Computed values

When sulfur at a Σ = 27 (115)[1-10] symmetrical tilt boundary in an fcc copper bicrystal (Γ = 1/1.00 atoms/nm²) is calculated with r²SCAN (remark: this method missed its lab check), the ΔE_seg for the most stable segregation site, bulk Cu substitutional reference (negative = attractive) is -0.35 eV.